B₄C [Cm], Pdᵢ center | DD-RSH-CAM | nearest-neighbour Pd–B distance, charge state +2: 1.96 angstrom | nearest-neighbour Pd–B distance, charge state +1: 1.96 angstrom | nearest-neighbour Pd–B distance, charge state 0: 1.99 angstrom | nearest-neighbour Pd–B distance, charge state -2: 1.96 angstrom